Simulation summary

CHOH adsorbed on Ir(111)
functional: rev-vdW-DF2
d_min(C–Ir), adsorbate C to surface Ir: 1.91 Å
length of the C–H bond in the adsorbed state: 1.10 Å
length of the C–O bond in the adsorbed state: 1.31 Å
length of the O–H bond in the adsorbed state: 0.99 Å

cyclo-CCCH₂CHCHCCHCH adsorbed on the Al/Ir-terminated IrAl(110) surface
functional: rev-vdW-DF2
d_min(C–Ir), adsorbate C to surface Ir: 1.95 Å
d_min(C–Al), adsorbate C to surface Al: 2.14 Å
d_max(C-C) within the adsorbate: 1.54 Å